Calculated properties

When a surface Si atom (bonded to 4 Si, and to Ru of the adsorbate; 4.2 Å below the adsorbate-free surface's top heavy atom) beside reacted RuO4 (split into Ru (on Si) and 4 × O (on Si)) on chlorine-passivated Si(100)-2×1 surface with a single Cl on every dimer atom (surface coverage 0.85 nm⁻²) is calculated with HSE06 ΔSCF on r2SCAN+rVV10 geometries (remark: its lab check passed, but had no case like this; other products may be lower), the binding energy Eb of the silicon 2p3/2 level with respect to the vacuum level of the surface without adsorbates (calibrated to one measured line) is 105.03 eV and the EB(Si 2p3/2) − EB(substrate Si 2p3/2) is -0.04 eV.